First-principles data

We ran HSE06 with spin-orbit coupling where it matters, at 300 K on SrS3 in Pmma (carriers: holes) and found that its density-of-states mass of the holes in HSE06 is 0.66 mₑ. When the calcium gallium arsenide Ca₅Ga₂As₆ in Pbam is calculated with HSE06 with spin-orbit coupling where it matters, at 300 K, the density-of-states mass of the holes in HSE06 is 1.57 mₑ. We ran HSE06 with spin-orbit coupling where it matters, at 300 K on BeTe in F-43m and found that its density-of-states mass of the holes in HSE06 is 0.64 mₑ.